Simulation summary

Within DD-r2SCAN, P on O's site in MgO in Fm-3m (net spin 1 μB at charge +4 and 0 μB at charge +3) (remark: it has rearranged away from the named sites; one charge is never the lowest (negative U); an unsure charge correction; such barriers missed their lab check, and real ones can be far lower) is found to have a height of the crossing point above the initial-state minimum in the configuration coordinate diagram, hole capture at q = +3 of 0.24 eV and a non-radiative hole-capture barrier by Marcus theory, starting from charge state +3 of 0.20 eV.

Within PBEsol with a finer k-mesh on r2SCAN+rVV10 geometries, an orthorhombic (Pca2_1) Hf0.5Zr0.5O2(001) ferroelectric capacitor with Ti-terminated TiN(111) electrodes at zero bias (8 cation planes thick, ordered alloy, rock-salt TiN strained to fit the film, abrupt single-domain model, polarization counted from cubic fluorite, with 1/6 O added for each outermost cation at its top interface) (remark: not checked against measurements) is found to have a net energy change on reversing the polarization from down to up of 0.00 J m-2.

YIrGe in Pnma (r2SCAN structure, axes b < a < c) was studied in LAK, where its ρ₀λ product along a (constant mean free path approximation) equals 41.8 ×10⁻¹⁶ Ω m², its (ρ₀λ)_b, constant mean free path equals 23.8 ×10⁻¹⁶ Ω m², its (ρ₀λ)_c, constant mean free path equals 32.0 ×10⁻¹⁶ Ω m² and its ρλ product (constant mean free path, from the direction-averaged conductivity) equals 30.9 ×10⁻¹⁶ Ω m².

Cu on Al's site in alpha-Al2O3 in R-3c (charge -1, spin 1/2, about C1 symmetry, nucleus: Cu with 6 O at 1.92 to 2.16 Å, part of the defect and with the most spin) was studied in PBEsol on HSE06 geometries, where its Voronoi atomic spin population ρ equals 0.634 electrons.

Co/Si-terminated CoSi2(110): SiH3OC(CH3)(CHC(CH3)(O))* -> SiH2OC(CH3)(CHC(CH3)(O))* + H* was studied in harmonic transition-state theory on rev-vdW-DF2 (remark: this method missed its lab check on barriers; it probably has a faster way to split), where its lg(k_rev/s⁻¹) at 300 °C, site-normalised, unit coverages equals 2.7 and its log10 of the reaction probability per incident gas molecule at 300 °C equals 0.0.

gaseous SiF2ClBr (name: bromochlorodifluorosilane) was studied in B2GP-PLYP-D3(BJ)//ωB97X-D3(BJ) (remark: not checked against measurements), where its AEA equals 0.66 eV and its E(neutral) − E(anion) at the anion's equilibrium geometry equals 2.81 eV.

the initial complex formed by YCl3 and Si2H6 en route to Y(SiH3)Cl2 and SiH3Cl via gas-phase silylation (singlet spin state) was studied in ωB97M-V//ωB97X-D3(BJ) (remark: not checked against measurements), where its H − H(separated reactants) at 298 K equals -42.8 kJ mol⁻¹.

The lithium-vacancy pair (Li_Zn–Vac_In) in InGaZnO4 in #10 (cations ordered, In site, first shell of 6 O with mean distance 2.19 Å, m_tot = 2 μB at q = -2 and 1 μB at q = -3) was studied in HSE06 + one-dimensional multiphonon theory (remark: one charge is never the lowest (negative U); the pair isn't bound at some charges; from an extrapolated curve; near or past the s-wave limit, so it only shows fast capture; such values missed their lab check badly, and real capture can be far faster), where its direct nonradiative multiphonon hole capture cross section at T = 300 K, initial charge state -3 equals 7e-14 cm², its direct nonradiative multiphonon hole capture cross section at T = 150 K, initial charge state -3 equals 9.6e-14 cm², its direct nonradiative multiphonon hole capture cross section at T = 450 K, initial charge state -3 equals 6.1e-14 cm², its C_p (300 K, direct multiphonon capture, defect charge q = -3 before capture) equals 5.7e-07 cm³/s and its E_a(σ_p) near 300 K, q = -3 before capture equals -0.01 eV.

Within harmonic transition-state theory on optB88-vdW//rev-vdW-DF2, the surface reaction IrCl_ad → Ir_ad + Cl_ad on Si/Ir(111) (Si precoverage 16.5 atoms nm⁻²) (1.03 nm² surface supercell) (remark: the same calculation in rev-vdW-DF2 missed its lab check on clean surfaces' barriers; the surface itself rearranges; the layer rearranges into a lower form than its reference; an adsorbed state may be short-lived; the layer has a lower arrangement that the search missed; the saddle has no imaginary mode on a rigid slab; counts from the reactant's rearranged layer; the top may be too high, as its layer is in a higher form than the reactant's; the layer is metastable) is found to have a base-10 logarithm of the forward reaction rate constant in s⁻¹ at 200 °C of 5.3, a base-10 logarithm of the forward reaction rate constant in s⁻¹ at 300 °C of 6.5 and a base-10 logarithm of the forward reaction rate constant in s⁻¹ at 400 °C of 7.4.

the gas-phase dissociative electron attachment e⁻ + MoH2Cl → MoH2⁻ + Cl was studied in PBE0-D3(BJ)//ωB97X-D3(BJ) (remark: not checked against measurements), where its thermochemical threshold E_th(0 K) equals 2.92 eV.

the reaction cyclo[CH(SiCl2)CHCHCHCH]* → (Cp)* + SiCl2* on Si-terminated ZrSi2(021) (axes c < a < b) was studied in harmonic transition-state theory on rev-vdW-DF2 (remark: this method missed its lab check on barriers), where its base-10 logarithm of the forward reaction rate constant in s⁻¹ at 200 °C equals 7.7, its base-10 logarithm of the forward reaction rate constant in s⁻¹ at 300 °C equals 8.7, its base-10 logarithm of the forward reaction rate constant in s⁻¹ at 400 °C equals 9.4 and its lg(k_rev/s⁻¹) at 300 °C, site-normalised, unit coverages equals 4.9.

Within hybrid DFT (HSE06), O-vacancy defect near the interface of an amorphous HfO2 film on amorphous InGaZn4O7 (1.8 Å into the amorphous InGaZn4O7 from interface 1, total charge +2, reaction: H in the O vacancy + H on a nearby anion → the vacancy + H2) (remark: one path at one site in one model; the reactants have a lower arrangement; not checked against measurements) is found to have an E_TS − E_IS of 1.07 eV and an energy of the final state relative to the initial state of 0.91 eV.